First-principles data

Q: What does r2SCAN on r2SCAN+rVV10 geometries give for a surface Si atom (bonded to H and 3 Si; 0.9 Å below the adsorbate-free surface's top heavy atom) beside reacted NF3 (split into F2N (on Si) and F (on Si)) on Si(111), with one H on each top Si atom (coverage 0.87 per nm²) (remark: other products may be lower)?
A: The net Bader charge of the silicon atom in the ground state is 0.31 e and the final-state Bader charge of Si, including the core-hole charge is -0.87 e.

Q: What does DFT (r2SCAN) give for the H–F complex (Hᵢ–Fᵢ) in quartz (SiO₂) in P3₂21 (defect charge of 0)?
A: The Bader partial charge q on one silicon atom lying 0.6 Å from the defect center is 3.24 e, the Bader partial charge q on one oxygen atom lying 1.3 Å from the defect center is -1.61 e, the Bader partial charge q on one oxygen atom lying 1.7 Å from the defect center is -1.61 e, the Bader partial charge q on one oxygen atom lying 1.8 Å from the defect center is -1.50 e, the Bader partial charge q on one oxygen atom lying 1.9 Å from the defect center is -1.61 e and the Bader partial charge q on one silicon atom lying 3.3 Å from the defect center is 3.22 e.

Task: estimate the r2SCAN on r2SCAN+rVV10 geometries result for a surface Si atom (bonded to 4 Ni and Si, and to C of the adsorbate; 0.2 Å above the adsorbate-free surface's top heavy atom) beside reacted AlMe2(OiPr) (split into C4H10AlO (on Ni and Si) and CH3 (on Si)) on pristine (010) facet of Pnma NiSi (smallest lattice constant b) (at a coverage of 0.44/nm²) (remark: the thin slab distorts; the surface is metastable, as it has a lower form; other products may be lower).
Answer: net Bader charge of the silicon atom in the ground state 0.96 e and final-state Bader charge of Si, including the core-hole charge 0.01 e

Task: estimate the r2SCAN on r2SCAN+rVV10 geometries result for a surface Si atom (bonded to 3 N, and to Br of the adsorbate; 0.3 Å below the adsorbate-free surface's top heavy atom) beside intact adsorbed HBr on β-Si₃N₄ (0001) surface without adsorbates (at a coverage of 0.67/nm²) (remark: the surface is metastable, as it has a lower form; at best metastable, as a reacted form is lower).
Answer: net Bader charge of the silicon atom in the ground state 2.93 e and final-state Bader charge of Si, including the core-hole charge 2.67 e

Task: estimate the r2SCAN on r2SCAN+rVV10 geometries result for a surface Si atom (bonded to 3 C, and to O of the adsorbate; level with the adsorbate-free surface's top heavy atom) beside reacted atomic O (turned into OH (with H from the slab, on Si)) on (0001)-oriented 4H-SiC with all top-layer Si atoms capped 1:1 by H (at a coverage of 1.02/nm²) (remark: other products may be lower).
Answer: net Bader charge of the silicon atom in the ground state 2.89 e and final-state Bader charge of Si, including the core-hole charge 2.13 e

Task: estimate the r2SCAN on r2SCAN+rVV10 geometries result for a surface Si atom (bonded to H, 3 Co and 3 Si; level with the adsorbate-free surface's top heavy atom) beside reacted SiHMe3 (split into C3H9Si (on Co) and H (on Co and Si)) on (111)-oriented CoSi₂ with a bare surface ending in the atomic planes Si, Co, Si (at a coverage of 0.91/nm²) (remark: other products may be lower).
Answer: net Bader charge of the silicon atom in the ground state 0.89 e and final-state Bader charge of Si, including the core-hole charge -0.18 e